compound  system  theory  remark  result
gas-phase dissociation GeMe3(acac)⁻ → GeMe2(acac) + CH3⁻  acac: acetylacetonato  ωB97M-V//ωB97X-D3(BJ)  not checked against measurements; the ion is at best metastable  dissociation energy at 0 K 2.45 eV
(010)-oriented β-Ga2O3 with a hydroxylated surface (5.8 terminal and 5.8 bridging OH/nm² before exchange) on which bromine has displaced 0.7 OH/nm²  1.37 nm² cell  r2SCAN+rVV10  -  number of broken back bonds in the cell 0.0
BPSG oxide with atomic ratios B/Si = 3/14 and P/Si = 2/14 (simulation cell Si28B6P4O75)  reaction B-O + H2 → B-H + H-O of one molecule with one B-O bond, lowest found in a search over such bonds  r2SCAN on r2SCAN+rVV10 geometries  barely checked against measurements; the glass is a bond-switching model; probably about 0.2 eV too low, to judge by coupled cluster on molecules; the attacked bond doesn't fully break  transition-state energy (relative to the free gas and the empty glass) 0.95 eV
a-Al2O3 (7.2 OH/nm²)  reaction CoCp(CO)2 → Co(CO)2* + C5H5* (CoCp(CO)2 = dicarbonyl(cyclopentadienyl)cobalt), 1.11 nm² cell, gas at 10 Pa  transition-state theory on optB88-vdW//r2SCAN+rVV10  r2SCAN+rVV10 missed its lab check on sticking probabilities; a higher saddle may lie on the way; includes a surface proton's move; one patch of a glass that a learned potential made; other bonds change too; the saddle covers only part of the step; the slab has a lower form; with estimated vibrations  log10 of the rate constant of the reaction from the adsorbed state in s⁻¹ (250 °C) -7.7
gas-phase reaction TaCl4(NEtMe) → TaHCl4 + MeN=CHMe  -  transition-state theory on r2SCAN-D4//PBE0-D3(BJ)  not checked against measurements; the saddle lies below the separated products  log10 of the high-pressure rate constant in s⁻¹ (200 °C) -4.5; log10 of the high-pressure rate constant in s⁻¹ (300 °C) -1.4; log10 of the high-pressure rate constant in s⁻¹ (400 °C) 0.7
(100) face of β-ZrF4  reaction Zr* + 4 F* + 4 NH3(g) → Zr vacancy + Zr(NH2)4(g) + 4 HF(g) at a top Zr atom (originally bonded to 6 F), 1.54 nm² cell  rev-vdW-DF2//r2SCAN+rVV10  r2SCAN+rVV10 missed its lab check on which materials etch  overall reaction energy per atom removed 7.69 eV
CH2CHCH* → CH2CCH* + H* on Cu(111)  -  harmonic transition-state theory on rev-vdW-DF2  this method missed its lab check on barriers  log10 of the forward rate constant in s⁻¹ (200 °C) 1.9; log10 of the forward rate constant in s⁻¹ (300 °C) 3.9; log10 of the forward rate constant in s⁻¹ (400 °C) 5.4; log10 of the backward rate constant in s⁻¹ (300 °C, per site at unit coverages) 5.5
an isolated pair of neutral Na and Co atoms  lowest electronic state found, head-on collision, by centre-of-mass energy  scalar-relativistic LDA  not checked against measurements  distance of closest approach (at 1000 eV) 0.4167 Å; distance of closest approach (at 3000 eV) 0.2733 Å
bare Si0.5Ge0.5(100), with buckled dimers (p(2×2))  recoil ejection of Ge from the surface, kick along the outward normal to the Ge atom, which has 2 Ge-Ge and 1 Ge-Si bonds to the surface and is outermost, 1.22 nm² cell at 0 K  HSE06 on r2SCAN geometries  not checked against measurements  frozen-atom removal energy (to take neutral Ge far away with every atom frozen) 5.56 eV
Zn/Ti co-substituted wurtzite GaN with cation-site fractions of 25% Zn and 25% Ti  stress-free, one quasi-random Ga24Zn12Ti12N48 cell, single domain  DFT (r2SCAN)  not checked against measurements  piezoelectric constant e33 0.96 C/m²; piezoelectric constant e31 -0.35 C/m²; piezoelectric constant e15 -0.18 C/m²; piezoelectric constant e31,f of a clamped film -0.73 C/m²
aqueous [ZrF(OH)2(H2O)4]⁺  pentagonal bipyramidal, singlet  B3LYP-D4/C-PCM with no outer waters  -  O-H bond length of the most positive H 0.971 Å; zero-point energy 326.3 kJ/mol; coordination number of Zr 7
gas-phase reaction WCl5 + Si(CH3)(OSiH3)3 → W(CH3)Cl4 + SiCl(OSiH3)3  second reactant: a molecular model of a methyl; surface modeled: a low-k organosilicate  ωB97X-D3(BJ)  -  W-C distance (new bond in the first product) 2.07 Å; W-C Mayer bond order (new bond in the first product) 1.13; Hirshfeld charge on the W in the first product 0.53 e; Si-Cl distance (new bond in the second product) 2.06 Å; Si-Cl Mayer bond order (new bond in the second product) 1.12; Hirshfeld charge on the Si at the reaction site in the second product 0.57 e
vacuum-separated HfO2 (111) slab containing 5 cation planes and constructed from the non-centrosymmetric orthorhombic structure (space group Pca2_1)  polar axis c, in-plane lattice relaxed, with areas as cut, bare  PBEsol on r2SCAN+rVV10 geometries  not checked against measurements  energy of the crystal that it was cut from relative to the bulk monoclinic (P21/c) phase 60.0 meV per cation; vacuum level at the polarization's positive face minus that at its negative face -2.18 eV
α-quartz SiO2  B on the Si site (BSi)  DFT (r2SCAN)  -  unpaired electrons (charge 0) 1; unpaired electrons (charge -1) 0.0
4H-SiC  interstitial C (C_{i}), net spin 0 μB at charge +2 and 1 μB at charge +1  hybrid DFT (HSE06)  such values missed their lab check  relaxation energy (charge +2, from the geometry of charge +1) 0.54 eV; Huang Rhys factor (charge +2, from the geometry of charge +1) 8.5; effective phonon energy (charge +2, along the +2/+1 configuration coordinate) 58 meV; relaxation energy (charge +1, from the geometry of charge +2) 0.53 eV; Huang Rhys factor (charge +1, from the geometry of charge +2) 8.0; effective phonon energy (charge +1, along the +2/+1 configuration coordinate) 60 meV
otherwise uncovered (10-10) surface of GaN  reaction CH3* → CH2* + H* (decomposition of an adsorbed fragment; the group's H moves to a surface N atom that is three or more bonds from its site, and its C atom bonds to a surface Ga atom that is two bonds from its site) at two bonded surface atoms (Ga-CH3 and N-H), 1.32 nm² cell  r2SCAN+rVV10  -  H-N distance at the transition state (a bond that the reaction forms) 1.39 Å; C-Ga distance at the transition state (a bond that the reaction forms) 2.29 Å; C-H distance at the transition state (a bond that the reaction breaks) 1.52 Å; lower bound on the transition state's imaginary frequency 1721 cm-1